According to ωB97M-V//ωB97X-D3(BJ), gaseous InF3(NCMe) (name: (acetonitrile)trifluoroindium) has a F 2p share of the orbital emptied by vertical ionization of 96 % and a root-mean-square radius of the orbital emptied by vertical ionization of 2.0 Å.